| Formula | Space group | System | Theory | Calculated smallest direct gap [eV] |
|---|---|---|---|---|
| cubic NaMgLaMoO6 | F-43m | - | DFT (PBE) | 1.947 |
| hexagonal ordered Si0.5Ge0.5 | P63/mmc | ε_[11-20] = +1.2%, uniaxial | PBE0@PBE | 1.794 |